{"compound": "MgZnSeTe", "space_group": "R3m", "method": "HSE06", "calculated electronic band gap [eV]": 2.48}
{"compound": "theta-Al2O3", "method": "r2SCAN", "mean Al–neighbor distance (4 nearest neighbors) [Å]": 1.826}
{"compound": "orthorhombic H2HgNCl", "space_group": "No. 51", "system": "-1% uniaxial strain along [010]", "method": "MACE-MPA-0+D3(BJ) (machine-learned potential)", "remark": "without LO-TO splitting", "highest-frequency Γ mode without LO–TO splitting [cm^-1]": 3233}
{"compound": "trigonal Al6P5As", "space_group": "No. 156", "system": "at 0.5 GPa", "method": "GFN1-xTB (tight binding)", "atomic volume [Å3/atom]": 21.3}